Calculated properties

We ran DFT (r2SCAN) on silicon-doped ZrO₂, monoclinic P21/c polymorph, 6.25% cation-site doping (clamped to the polar phase's (001) plane at -2% biaxial strain, in its own lowest orientation, one quasi-random Zr30Si2O64 cell) (remark: not checked against measurements; the monoclinic phase is strongly distorted) and found that its shortest edge of the pseudocubic cell is 4.958 Å, its middle edge of the pseudocubic cell is 5.222 Å and its longest edge of the pseudocubic cell is 5.453 Å.
When antipolar orthorhombic Pbca ZrO₂ with a scandium cation fraction of 6.25% and a compensating oxygen-vacancy concentration of 1.56% of O sites (clamped to the polar phase's (111) plane at +2% biaxial strain, in its own lowest orientation, one quasi-random Zr30Sc2O63 cell) is calculated with r²SCAN+rVV10 (remark: not checked against measurements), the shortest edge of the pseudocubic cell is 5.081 Å, the middle edge of the pseudocubic cell is 5.141 Å and the longest edge of the pseudocubic cell is 5.289 Å.
When P42/nmc-phase ZrO₂ with 6.25% Al and 6.25% Ga cation substitution, compensated by vacancies on 3.12% of the O sites (stress-free, one quasi-random Zr28Al2Ga2O62 cell) is calculated with hybrid DFT (HSE06) (remark: not checked against measurements; the tetragonal cell is distorted, and is tetragonal only on average), the shortest edge of the pseudocubic cell is 5.047 Å, the middle edge of the pseudocubic cell is 5.070 Å and the longest edge of the pseudocubic cell is 5.180 Å.
When polar orthorhombic (Pca21) HfO2 with uncompensated vacancies on 1.56% of the O sites (clamped to the polar phase's (001) plane at +2% biaxial strain, in its own lowest orientation, Hf32O63 cell) is calculated with r²SCAN+rVV10 (remark: not checked against measurements), the shortest edge of the pseudocubic cell is 4.955 Å, the middle edge of the pseudocubic cell is 5.117 Å and the longest edge of the pseudocubic cell is 5.334 Å.
We ran DFT (PBEsol) on P21/c HfO₂ co-doped with 6.25% La on the cation sublattice and 3.12% F on the anion sublattice (stress-free, one quasi-random Hf30La2O62F2 cell) (remark: not checked against measurements) and found that its shortest edge of the pseudocubic cell is 5.154 Å, its middle edge of the pseudocubic cell is 5.205 Å and its longest edge of the pseudocubic cell is 5.314 Å.
We ran r²SCAN+rVV10 on titanium-doped Hf₀.₅Zr₀.₅O₂, monoclinic P21/c polymorph, 6.25% cation-site doping (clamped to the polar phase's (001) plane at 0% biaxial strain, in its own lowest orientation, one quasi-random Hf15Zr15Ti2O64 cell) (remark: not checked against measurements) and found that its shortest edge of the pseudocubic cell is 5.019 Å, its middle edge of the pseudocubic cell is 5.242 Å and its longest edge of the pseudocubic cell is 5.243 Å.
We ran r²SCAN+rVV10 on monoclinic (P21/c) Hf0.5Zr0.5O2 with uncompensated vacancies on 3.12% of the O sites (clamped to the polar phase's (001) plane at +2% biaxial strain, in its own lowest orientation, one quasi-random Hf16Zr16O62 cell) (remark: not checked against measurements) and found that its shortest edge of the pseudocubic cell is 5.126 Å, its middle edge of the pseudocubic cell is 5.142 Å and its longest edge of the pseudocubic cell is 5.352 Å.
When Hf₀.₅Zr₀.₅O₂ in the antipolar Pbca structure with a cation-site Sn doping level of 6.25% (stress-free, one quasi-random Hf15Zr15Sn2O64 cell) is calculated with DFT-LDA (remark: not checked against measurements), the shortest edge of the pseudocubic cell is 4.968 Å, the middle edge of the pseudocubic cell is 5.017 Å and the longest edge of the pseudocubic cell is 5.192 Å.